Compound & Symmetry & System & Functional & Remark & Result \\
\hline
RbNaMgO$_{2}$(001) & C2/c & 6.9 Å thick & DFT (r2SCAN) & - & ionization potential 3.75 eV \\
Sn$_{4}$AsSeS$_{2}$ & P2/m & $\mathrm{I_{S}}$ center (site 1 of 2), 1/8 substitution & hybrid DFT (HSE06) & - & density of states within about 0.4 eV of the Fermi level 0.256 states/eV per atom \\
YbAu$_{2}$Si$_{2}$ & - & (100)-cut slab, thickness ≈ 11 Å, Ni substituted for the outermost Au & hybrid DFT (HSE06) & - & density of states within about 0.2 eV of the Fermi level 0.363 states/eV per atom \\
Fr2NaFeCl6 & Fm-3m & (110) surface, 7.3 Å film & r2SCAN+rVV10 & doubtful: it includes the strain energy of another functional's geometry & surface energy 0.30 J/m² \\
Ba$_{4}$BiP & P4/mmm & neutral $\mathrm{v_{Bi}}$ center, supercell of 24 atoms & HISS & - & density of states within about 0.4 eV of the Fermi level 0.611 states/eV per atom \\
TiMnFePt & F$\bar{4}$3m & neutral $\mathrm{v_{Mn}}$ center, 32-atom simulation cell, with respect to the elemental phases & DFT (PBEsol) & - & defect formation energy 1.75 eV \\
BeZn$_{3}$Se$_{4}$(100) & I$\bar{4}$2m & 11.0 Å thick & DFT (r2SCAN) & - & ionization potential 6.22 eV \\
Mg$_{2}$GaPN$_{4}$ & Pmn2$_{1}$ & $\mathrm{Ge_{Ga}}$ center, 1/4 substitution & hybrid DFT (HSE06) & - & calculated widest gap near the Fermi level 1.818 eV; calculated gap between filled and empty levels 0.938 eV; net spin moment of the cell 1 μB; largest spin moment on one atom 0.157 μB \\
Pd$_{4}$Ag$_{5}$(001) & I4/mmm & 7.9 Å thick & SOGGA & doubtful: it includes the strain energy of another functional's geometry & surface energy 1.59 J/m² \\
Sn3Ge7Si2 & C2 & neutral Ge vacancy (site 4 of 6), 36-atom cell & r2SCAN+SOC & - & density of states within about 0.4 eV of the Fermi level 0.162 states/eV per atom \\
WPd3 & - & (100) film, about 9 Å thick ({0001} on the underlying hexagonal axes) & vdW-DF3-opt2 & - & density of states within about 0.2 eV of the Fermi level 0.837 states/eV per atom \\
ScHf5N5 & P-1 & P substituting for N (site 2 of 3), 1 in 15 & DFT (PBEsol) & - & density of states within about 0.4 eV of the Fermi level 0.324 states/eV per atom \\